First-principles data

Within r2SCAN meta-GGA, TaMo4Si (P42/mmc) is found to have a formation energy of -0.17 eV/atom.
Within r2SCAN+rVV10, Cs2Mg25Te26 (P-4m2) is found to have a volume of 34.0 Å³/atom.
Zn11SnTe8Se4 (P1) was studied in r2SCAN meta-GGA, where its shear modulus equals 20 GPa and its Young's modulus equals 53 GPa.
Within HSE06 hybrid DFT, Mg11V10O21 (C2/m) is found to have a computed least direct gap of 3.17 eV.